Computed values

We ran r2SCAN meta-GGA on an O atom (bonded to 1 In, 2 Ga and 1 Zn; 3.53 Å from the defect) at interstitial H (charge -1; as a hydroxyl; nearest metals Ga at 2.4 Å, Ga at 2.5 Å, Zn at 2.5 Å, Ga at 2.8 Å and In at 2.8 Å) in amorphous InGaZnO4 (cooled at 3 K/ps) (remark: not checked against measurements; a learned potential made the glass; the structure isn't a minimum in HSE06; metals trap two of the electrons, and in HSE06 such forms are almost never as stable as charge +1; includes a lasting rearrangement of the glass; without the cell's charged background, about 0.2 eV higher per unit of positive charge; with the core hole its sign may differ) and found that its O 1s binding energy shift in the initial-state approximation, relative to the O mean in the pristine film is 0.16 eV and its initial-state contribution to the O 1s binding energy shift, referenced to the same atom with no defect present is -0.13 eV.